Simulation summary

At the transition-state theory on optB88-vdW//r2SCAN+rVV10 level, the reaction MoF6 → MoF5* + F* at a full inhibitor layer of butanethiol (bound by BuSH → C4H9S* + ½ H2; 5.9 per nm²) on clean (110) surface of molybdenum (1.54 nm² supercell, gas pressure 10 Pa) (remark: not checked against measurements; each molecule is taken to wait as the bound ion; from a constrained structure, not a true saddle; the adsorbed precursor is ionized, so this holds only at about one per cell; the inhibitors move aside, over an unknown barrier; the top may be a constrained point on the way into the layer; with estimated vibrations) shows a log10(k/s⁻¹) from the adsorbed state at 400 °C of -0.5.
At the transition-state theory on HSE06-D3(BJ)//r2SCAN+rVV10 level, the reaction Si-H* + MoCl5 → Si-Cl* + MoHCl4 at a full inhibitor layer of butanethiol (bound by BuSH + NH2* → C4H9S* + NH3; 3.4 per nm²), less one molecule per cell, on (NH2 + H)/Si(100)-(2×1) (1 NH2 and 1 H per dimer, all NH2 on the same side of the row) (1.18 nm² supercell, gas pressure 10 Pa) (remark: not checked against measurements; an electron may have moved between the precursor and the surface; its electronic state is in doubt; with estimated vibrations) shows a log10 of the net rate per site in s⁻¹ at 250 °C, for this reaction in the absence of competing ones of 2.7, a log10 of the net rate per site in s⁻¹ at 400 °C, for this reaction in the absence of competing ones of 2.0 and a log10 of the net rate per site in s⁻¹ at 550 °C, for this reaction in the absence of competing ones of 1.6.
At the transition-state theory on r2SCAN+rVV10 level, the reaction Mo(MeCp)(CO)2(NO) → Mo(CO)2(NO)* + MeCp* (Mo(MeCp)(CO)2(NO) = dicarbonyl(methylcyclopentadienyl)(nitrosyl)molybdenum) on a-WO3 with 4.1 OH/nm² (W native oxide model) (1.46 nm² supercell, gas pressure 10 Pa) (remark: this method missed its lab check on sticking probabilities; from a constrained structure, not a true saddle; one patch of a glass that a learned potential made; the product can fall back, so it assumes a further step that takes 1 s; with estimated vibrations) shows a log10 of the net rate per site in s⁻¹ at 150 °C, for this reaction in the absence of competing ones of -16.6, a log10 of the net rate per site in s⁻¹ at 250 °C, for this reaction in the absence of competing ones of -16.2, a log10 of the net rate per site in s⁻¹ at 350 °C, for this reaction in the absence of competing ones of -15.9 and a log10 of the net rate per site in s⁻¹ at 450 °C, for this reaction in the absence of competing ones of -15.7.
According to transition-state theory on rev-vdW-DF2//r2SCAN+rVV10, the reaction MoO2(acac)2 → C10H13MoO6* + H* (by C-H scission; MoO2(acac)2 = bis(acetylacetonato)dioxomolybdenum) at a full inhibitor layer of bis(dimethylamino)dimethylsilane (bound by SiMe2(NMe2)2 → SiC4H12N* + C2H6N*; 1.3 per nm²), less one molecule per cell, on bare W(110) (1.48 nm² cell, gas at 10 Pa) (remark: not checked against measurements; with estimated vibrations) has an Arrhenius activation energy for reaction from the adsorbed state (250 °C) of 0.42 eV, a log10(k/s⁻¹) from the adsorbed state at 250 °C of 9.0, a base-10 logarithm of the reverse rate coefficient in s⁻¹ at 250 °C of 5.4 and a log10 of the reactive uptake coefficient at 250 °C of 0.0.
According to r2SCAN+rVV10, the reaction Si3H8 → SiH(SiH3)2* + H* on chlorine-passivated Si0.5Ge0.5(100)-(2×1) surface with a single Cl on every dimer atom (1.22 nm² periodic slab model) (remark: not checked against measurements; one random arrangement of the alloy) has a final-state energy with products adsorbed, relative to reactants at infinite separation of 0.17 eV.
According to rev-vdW-DF2//r2SCAN+rVV10, the reaction O-H* + TiCl4 → O-TiCl3* + HCl at a full inhibitor layer of (dimethylamino)trimethylsilane (bound by SiMe3(NMe2) + H* → SiC3H9* + C2H7N; 3.4 per nm²), less one molecule per cell, on OH-terminated amorphous TiO2 (4.1 OH nm⁻²) (1.46 nm² periodic slab model) (remark: not checked against measurements; one patch of a glass that a learned potential made) has a TS energy relative to separated reactants of -0.02 eV, an E_a from the adsorbed state of 0.66 eV, a ΔE_TS = E_TS(with inhibitor) − E_TS(without inhibitor), best site on each surface of 0.79 eV, a final-state energy with products adsorbed, relative to reactants at infinite separation of -0.60 eV and a reaction energy between isolated reactants and isolated products of -0.31 eV.
According to r2SCAN+rVV10, MoO2Cl2 adsorbed on a full inhibitor layer of (dimethylamino)dimethyl(3,3,3-trifluoropropyl)silane (bound by SiMe2(C2H4CF3)(NMe2) + H* → SiC5H10F3* + C2H7N; 2.1 per nm²), less one molecule per cell, on OH-terminated amorphous SiO2 (4.1 OH nm⁻²) (1.45 nm² periodic slab model) (remark: not checked against measurements; one patch of a glass that a learned potential made; the slab has a lower form) has a non-dissociative adsorption energy (negative if bound) of -0.78 eV.
At the transition-state theory on optB88-vdW//r2SCAN+rVV10 level, tetrakis(dimethylamido)hafnium adsorbed on a full inhibitor layer of aniline (bound by aniline → C6H6N* + ½ H2; 3.0 per nm²) on bare Rh(111) (0.99 nm² cell, gas at 10 Pa) (remark: not checked against measurements; its electronic state is in doubt; r2SCAN+rVV10's magnetism here may be an artefact; with estimated vibrations) shows a log10 of the fractional coverage of physisorbed or chemisorbed intact molecules in equilibrium with the gas at 250 °C, not counting reactions of -3.3.
According to transition-state theory on HSE06-D3(BJ)//r2SCAN+rVV10, the reaction Mo(C6H6)2 → Mo(C6H6)* + C6H6 on wurtzite CoO(0001) with 5.7 bridging OH per nm² (a model of cobalt's native oxide) (1.40 nm² cell, gas at 10 Pa) (remark: r2SCAN+rVV10 missed its lab check on sticking probabilities; a lower path may exist; a structure isn't fully relaxed) has a log10 of the net rate per site in s⁻¹ at 150 °C, for this reaction in the absence of competing ones of -4.0, a log10 of the net rate per site in s⁻¹ at 250 °C, for this reaction in the absence of competing ones of -3.2, a log10 of the net rate per site in s⁻¹ at 350 °C, for this reaction in the absence of competing ones of -2.7 and a log10 of the net rate per site in s⁻¹ at 450 °C, for this reaction in the absence of competing ones of -2.2.
At the r2SCAN+rVV10 level, the reaction C3H9OSi* + H2O → C3H10OSi + OH* at a full inhibitor layer of (dimethylamino)trimethylsilane (bound by SiMe3(NMe2) + H* → SiC3H9* + C2H7N; 2.5 per nm²) on disordered RuO2/Ru(0001) with 3.8 OH nm⁻², a stand-in for ruthenium's native oxide (1.57 nm² periodic slab model) (remark: this method missed its lab check on layers' densities and losses; a higher saddle may lie on the way; one patch of a glass that a learned potential made) shows an E_a from the adsorbed state of 1.21 eV and a TS energy relative to separated reactants of 0.25 eV.
According to transition-state theory on r2SCAN+rVV10, Mo(CO)6 adsorbed on HfO2(-111) (monoclinic, hydroxylated, terminal OH 2.3/nm², bridging OH 2.3/nm²) (1.31 nm² supercell, gas pressure 10 Pa) (remark: not checked against measurements) has a log10 of the fractional coverage of physisorbed or chemisorbed intact molecules in equilibrium with the gas at 250 °C, not counting reactions of -5.5.
At the transition-state theory on optB88-vdW//r2SCAN+rVV10 level, the reaction [C4H9S]* + RuCpEt(CO)2 → [C4H9S]Ru(C5H5)Et(CO)* + CO (RuCpEt(CO)2 = dicarbonyl(cyclopentadienyl)(ethyl)ruthenium) at a full inhibitor layer of butanethiol (bound by BuSH → C4H9S* + ½ H2; 5.6 per nm²), less one molecule per cell, on bare TiN(100) slab (1.78 nm² supercell, gas pressure 10 Pa) (remark: not checked against measurements; a higher saddle may lie on the way; from a constrained structure, not a true saddle; the reference layer relaxed to a lower form; with estimated vibrations) shows a log10 of the reactive uptake coefficient at 250 °C of -31.6.
At the transition-state theory on HSE06-D3(BJ)//r2SCAN+rVV10 level, the reaction Ru(cymene)(chd) → Ru(cymene)* + chd (Ru(cymene)(chd) = (1,3-cyclohexadiene)(p-cymene)ruthenium) on OH-terminated amorphous Al2O3 (7.2 OH nm⁻²) (1.11 nm² supercell, gas pressure 10 Pa) (remark: r2SCAN+rVV10 missed its lab check on sticking probabilities; a lower path may exist; crowded by its periodic images; includes a surface proton's move; one patch of a glass that a learned potential made; other bonds change too; the adsorbed product is no minimum; the products lie above the transition state; the saddle may be that of another motion; the slab has a lower form) shows a log10 of the net rate per site in s⁻¹ at 150 °C, for this reaction in the absence of competing ones of -25.0, a log10 of the net rate per site in s⁻¹ at 250 °C, for this reaction in the absence of competing ones of -18.7, a log10 of the net rate per site in s⁻¹ at 350 °C, for this reaction in the absence of competing ones of -15.2 and a log10 of the net rate per site in s⁻¹ at 450 °C, for this reaction in the absence of competing ones of -12.7.
According to r2SCAN+rVV10, the reaction HfCp(NMe2)3 → Hf(C5H5)(NMe2)2* + NMe2* (with further changes of bonds; HfCp(NMe2)3 = (cyclopentadienyl)tris(dimethylamido)hafnium) on bare NiSi(010), in the setting Pnma, whose b is the shortest axis (1.13 nm² cell) (remark: not checked against measurements; other bonds change too; the slab has a lower form) has a final-state energy with products adsorbed, relative to reactants at infinite separation of -2.34 eV.
At the rev-vdW-DF2//r2SCAN+rVV10 level, the reaction TiI4 → TiI3* + I* at a full inhibitor layer of aniline (bound by aniline → C6H6N* + ½ H2; 1.9 per nm²), less one molecule per cell, on clean (0001) surface of ruthenium (1.57 nm² periodic slab model) (remark: not checked against measurements; other bonds change too) shows a final-state energy with products adsorbed, relative to reactants at infinite separation of -5.20 eV.
According to r2SCAN+rVV10, the reaction Ru(tmm)(CO)3 → Ru(tmm)(CO)2* + CO* (Ru(tmm)(CO)3 = tricarbonyl(trimethylenemethane)ruthenium) on bare TiC(100) slab (1.21 nm² periodic slab model) (remark: this method missed its lab check on barriers) has a TS energy relative to separated reactants of -1.01 eV.
At the transition-state theory on HSE06-D3(BJ)//r2SCAN+rVV10 level, the reaction Ru(tmm)(CO)3 → Ru(tmm)(CO)2* + CO (Ru(tmm)(CO)3 = tricarbonyl(trimethylenemethane)ruthenium) at a full inhibitor layer of pyridine (bound by pyridine → C5H4N* + H*; 2.0 per nm²), less one molecule per cell, on amorphous MoO3 with an OH density of 4.1 nm⁻², as a model of native Mo oxide (1.46 nm² supercell, gas pressure 10 Pa) (remark: not checked against measurements; from a constrained structure, not a true saddle; one patch of a glass that a learned potential made; with estimated vibrations) shows a log10 of the net rate per site in s⁻¹ at 150 °C, for this reaction in the absence of competing ones of -14.2, a log10 of the net rate per site in s⁻¹ at 250 °C, for this reaction in the absence of competing ones of -11.4 and a log10 of the net rate per site in s⁻¹ at 350 °C, for this reaction in the absence of competing ones of -9.5.
According to transition-state theory on rev-vdW-DF2//r2SCAN+rVV10, the reaction [C7H5O2]* + Hf(NMe2)4 → NMe2* + [C7H5O2]Hf(NMe2)3 (Hf(NMe2)4 = tetrakis(dimethylamido)hafnium) at a full inhibitor layer of benzoic acid (bound by PhCOOH + NH2* → C7H5O2* + NH3; 4.3 per nm²), less one molecule per cell, on NH2/NH-terminated amorphous Si3N4 (4.3 NH2/nm², 4.3 NH/nm²) (1.16 nm² supercell, gas pressure 10 Pa) (remark: not checked against measurements; from a constrained structure, not a true saddle; its edge-sharing tetrahedra may be unusually reactive; one patch of a glass that a learned potential made; the slab has a lower form; with estimated vibrations) has a log10(k/s⁻¹) from the adsorbed state at 250 °C of -35.4.
At the r2SCAN+rVV10 level, the reaction Si(nPr)(OMe)3 → C6H15O3Si* + H* (by C-H scission, on the surface's metal atoms; Si(nPr)(OMe)3 = trimethoxy(propyl)silane) on distorted cubic TaN(100), bare (1.54 nm² periodic slab model) (remark: a structure isn't fully relaxed; its electronic state is in doubt; the ideal slab's distortion is peculiar to this cell) shows a d_TS(C–H) of the bond cleaved in the reaction of 1.49 angstrom, a lower bound for the imaginary normal-mode frequency of the first-order saddle point of 755 cm^-1 and a ZPE correction to E_TS (reference: separated reactants) of -0.07 eV.
At the transition-state theory on rev-vdW-DF2//r2SCAN+rVV10 level, bis(ethylcyclopentadienyl)ruthenium adsorbed on bare W2N(001) with the tetragonal β-Mo2N structure (1.46 nm² periodic slab model) (remark: not checked against measurements; crowded by its periodic images; its electronic state is in doubt; the adsorbed molecule has a nearly broken bond; the slab has a lower form) shows an Arrhenius desorption activation energy of the intact molecule at 250 °C of 3.79 eV, a log10 of the rate constant for non-dissociative desorption in s⁻¹ at 150 °C of -25.4, a log10 of the rate constant for non-dissociative desorption in s⁻¹ at 250 °C of -16.8, a log10 of the rate constant for non-dissociative desorption in s⁻¹ at 350 °C of -10.9 and a log10 of the rate constant for non-dissociative desorption in s⁻¹ at 450 °C of -6.7.
At the r2SCAN+rVV10 level, the reaction [C5H7O2]* + Zr(NMe2)4 → NMe2* + [C5H7O2]Zr(NMe2)3* (Zr(NMe2)4 = tetrakis(dimethylamido)zirconium) at a full inhibitor layer of acetylacetone (enol) (bound by Hacac + OH* → C5H7O2* + H2O; 3.0 per nm²) on hydroxylated monoclinic ZrO2(-111) facet bearing 4.5 bridging OH groups per square nanometer (1.33 nm² periodic slab model) (remark: an unconfirmed saddle) shows a Bader charge on the reacting O atom in the transition state of -1.28 e and a Bader charge on the reacting N atom in the transition state of -1.14 e.
According to transition-state theory on r2SCAN+rVV10, (cyclopentadienyl)tris(dimethylamido)hafnium adsorbed on fully OH-covered 4H-SiC(0001) with one OH on each top Si site (0.98 nm² supercell, gas pressure 10 Pa) (remark: not checked against measurements; on the hexagonally stacked one of this polytype's two terraces) has a log10 of the fractional coverage of physisorbed or chemisorbed intact molecules in equilibrium with the gas at 250 °C, not counting reactions of -8.7.
At the transition-state theory on r2SCAN+rVV10 level, tetrakis(dimethylamido)hafnium adsorbed on Ge(100)-(2×1), with one H on each dimer atom (1.28 nm² cell, gas at 10 Pa) (remark: not checked against measurements) shows a log10 of the fractional coverage of physisorbed or chemisorbed intact molecules in equilibrium with the gas at 250 °C, not counting reactions of -9.1.
At the RPBE//r2SCAN+rVV10 level, the reaction C4H9S* → C4H8 + SH* at a full inhibitor layer of butanethiol (bound by BuSH → C4H9S* + ½ H2; 5.6 per nm²) on clean (110) surface of copper (1.08 nm² periodic slab model) (remark: r2SCAN+rVV10 missed its lab check on layers' densities and losses; other bonds change too) shows an energy barrier of 1.64 eV.
According to r2SCAN+rVV10, the reaction [C4H9S]* + MoO2Cl2 → Cl* + [C4H9S]MoO2Cl at a full inhibitor layer of butanethiol (bound by BuSH → C4H9S* + ½ H2; 6.5 per nm²) on bare NiAl(110) slab (0.92 nm² periodic slab model) (remark: not checked against measurements; a lower path may exist; an inhibitor lifts off the surface, over an unknown barrier; from a constrained structure, not a true saddle; includes a rearrangement of the surface; the top may be a constrained point on the way into the layer) has a TS energy relative to separated reactants of 0.82 eV.